{"formula": "V2Rh3", "sg": "I4/mmm", "xc": "MACE-MPA-0 (machine-learned potential)", "remark": "without LO-TO splitting", "top optical phonon [cm-1]": 245}
{"formula": "C30H32N2O2", "sg": "P-1, no. 2", "case": "at 1 GPa", "xc": "PET-MAD-S 1.6+D3(BJ) (machine-learned potential)", "remark": "without LO-TO splitting", "top optical phonon [cm-1]": 3187}
{"formula": "C15H7Cl2N4O2", "sg": "P21/c", "case": "at 2 GPa", "xc": "rVV10", "remark": "without LO-TO splitting", "top optical phonon [cm-1]": 3205}
{"formula": "Zn5Sc3", "sg": "Cmmm, no. 65", "xc": "r²SCAN", "remark": "without LO-TO splitting", "top optical phonon [cm-1]": 256}
{"formula": "C7H5F2NO", "sg": "P21, no. 4", "case": "at 4 GPa", "xc": "rVV10", "remark": "without LO-TO splitting", "top optical phonon [cm-1]": 3189}
{"formula": "NaMg2AlSe4", "sg": "I-42m, no. 121", "xc": "r²SCAN", "remark": "without LO-TO splitting", "top optical phonon [cm-1]": 361}
{"formula": "Na2Li2TaO4", "sg": "C2/m", "xc": "PET-OMat-S (machine-learned potential)", "remark": "without LO-TO splitting", "top optical phonon [cm-1]": 662}
{"formula": "BeMnO2", "sg": "I-42d", "xc": "PET-OMat-S (machine-learned potential)", "remark": "not the ground state; without LO-TO splitting", "top optical phonon [cm-1]": 673}
{"formula": "Au2Bi2O2SSe", "sg": "P4mm, no. 99", "xc": "SevenNet-l3i5+D3(BJ) (machine-learned potential)", "remark": "without LO-TO splitting", "top optical phonon [cm-1]": 450}
{"formula": "CdZn5S5Se", "sg": "P3m1", "xc": "Stillinger-Weber (force field)", "remark": "without LO-TO splitting", "top optical phonon [cm-1]": 461}
{"formula": "Cd5Ir6Al", "sg": "Immm", "xc": "GGA-PBEsol", "remark": "without LO-TO splitting", "top optical phonon [cm-1]": 338}
{"formula": "CaLaScCu6", "sg": "P6/mmm, no. 191", "xc": "GGA-PBEsol", "remark": "without LO-TO splitting", "top optical phonon [cm-1]": 256}
{"formula": "body-centered tetragonal NbO2", "sg": "I41/a, no. 88", "xc": "PET-MAD-S 1.6 (machine-learned potential)", "remark": "without LO-TO splitting", "top optical phonon [cm-1]": 736}
{"formula": "Ag2ScAlS2Te2", "sg": "C2", "xc": "PET-MAD-S 1.6 (machine-learned potential)", "remark": "without LO-TO splitting", "top optical phonon [cm-1]": 393}
{"formula": "Li2Ta2SeTe3", "sg": "P3m1, no. 156", "xc": "MACE-MPA-0 (machine-learned potential)", "remark": "without LO-TO splitting", "top optical phonon [cm-1]": 309}
{"formula": "Ag3BiSe4", "sg": "P-43m, no. 215", "xc": "SG4", "remark": "without LO-TO splitting", "top optical phonon [cm-1]": 174}
{"formula": "CsZnInCl6", "sg": "P312, no. 149", "xc": "r²SCAN", "remark": "without LO-TO splitting", "top optical phonon [cm-1]": 279}
{"formula": "WLi6", "sg": "Fm-3m", "xc": "GGA-PBEsol", "remark": "doubtful: a missing or small moment may come from starting with too little spin, or none; without LO-TO splitting", "top optical phonon [cm-1]": 414}
{"formula": "Ba2MgZnN", "sg": "P4/mmm", "xc": "HSE", "remark": "without LO-TO splitting", "top optical phonon [cm-1]": 578}
{"formula": "TaCr2Mo8", "sg": "C2/m", "xc": "GGA-PBEsol", "remark": "without LO-TO splitting", "top optical phonon [cm-1]": 267}
{"formula": "Co5Al4Sn", "sg": "P4/mmm", "xc": "r²SCAN", "remark": "without LO-TO splitting", "top optical phonon [cm-1]": 426}
{"formula": "Sc3Cu2Li", "sg": "P4/mmm", "xc": "GGA-PBEsol", "remark": "without LO-TO splitting", "top optical phonon [cm-1]": 363}
{"formula": "NiCuAl", "sg": "Imma, no. 74", "xc": "MACE-MPA-0 (machine-learned potential)", "remark": "without LO-TO splitting", "top optical phonon [cm-1]": 532}
{"formula": "MgC2", "sg": "I4/mmm, no. 139", "xc": "GGA-PBEsol", "remark": "without LO-TO splitting", "top optical phonon [cm-1]": 1884}
{"formula": "PdNi2", "sg": "P-3m1, no. 164", "xc": "GGA-PBEsol", "remark": "without LO-TO splitting", "top optical phonon [cm-1]": 274}
{"formula": "GeSn11", "sg": "P31m, no. 157", "xc": "PET-OMAD-S (machine-learned potential)", "remark": "without LO-TO splitting", "top optical phonon [cm-1]": 204}
{"formula": "C7H10N2O2", "sg": "P-1, no. 2", "case": "at 2 GPa", "xc": "rVV10", "remark": "without LO-TO splitting", "top optical phonon [cm-1]": 3133}
{"formula": "La3Pt2CuIn3", "sg": "P-62m", "xc": "GGA-PBEsol", "remark": "without LO-TO splitting", "top optical phonon [cm-1]": 171}
{"formula": "Pd2InTe", "sg": "P-6m2, no. 187", "xc": "HSE", "remark": "without LO-TO splitting", "top optical phonon [cm-1]": 177}
{"formula": "ZrIr8", "sg": "I4/mmm", "xc": "MACE-MPA-0 (machine-learned potential)", "remark": "without LO-TO splitting", "top optical phonon [cm-1]": 217}
{"formula": "V8CrMn", "sg": "C2/m", "xc": "MACE-MPA-0 (machine-learned potential)", "remark": "without LO-TO splitting", "top optical phonon [cm-1]": 297}
{"formula": "WZrSe4", "sg": "Cmm2, no. 35", "xc": "GFN1-xTB (tight binding)", "remark": "doubtful: it relaxed to a cell whose proportions differ from the given one's by over 8%; without LO-TO splitting", "top optical phonon [cm-1]": 259}